First-principles data

When TiGeO4 (space group I-4m2, no. 119) (+2.4% biaxial strain parallel to (001), zero out-of-plane strain) is calculated with GGA-PBEsol, the E(ε) − E(0) is 15.83 meV atom⁻¹ and the ⟨σ_∥⟩ (tension positive) is 9.396 GPa.
We ran r²SCAN on In2GaAsBi2 (space group I-4m2, no. 119) and found that its average volume per atom is 32.9 Å³/atom.